| formula | space group | case | theory | result |
|---|---|---|---|---|
| Co3Si | Pmmn | - | PBEsol+DMFT | largest lasting moment of a d shell in the paramagnet 0.429 μB; largest instantaneous moment of a d shell 1.468 μB; mass enhancement of the quasiparticles 1.716 |
| Ag2FeCuP2O8 | P-4 | under uniaxial strain of +3% in the [001] direction | PBEsol+DMFT | largest lasting moment of a d shell in the paramagnet 3.826 μB; largest instantaneous moment of a d shell 3.850 μB |
| SrYFe2O5 | P4/mmm | - | PBEsol+DMFT | largest lasting moment of a d shell in the paramagnet 4.113 μB; largest instantaneous moment of a d shell 4.177 μB |
| CoGaGe | P4/nmm | - | PBEsol+DMFT | largest lasting moment of a d shell in the paramagnet 0.282 μB; largest instantaneous moment of a d shell 1.375 μB; mass enhancement of the quasiparticles 1.465 |
| Cr3NbZr2N6 | P3m1 | - | PBEsol+DMFT | largest lasting moment of a d shell in the paramagnet 2.458 μB; largest instantaneous moment of a d shell 2.793 μB |
| Nb2Co | P-3m1 | (0001)-plane biaxial strain: -3% | PBEsol+DMFT | largest lasting moment of a d shell in the paramagnet 0.579 μB; largest instantaneous moment of a d shell 1.747 μB; mass enhancement of the quasiparticles 1.697 |
| Ti3MoRu3Co | P4mm | (100)-plane biaxial strain: +1% | PBEsol+DMFT | largest lasting moment of a d shell in the paramagnet 0.854 μB; largest instantaneous moment of a d shell 1.817 μB; mass enhancement of the quasiparticles 1.862 |
| V2MoSe8 | Cmm2 | - | PBEsol+DMFT | largest lasting moment of a d shell in the paramagnet 0.205 μB; largest instantaneous moment of a d shell 1.793 μB; mass enhancement of the quasiparticles 1.143 |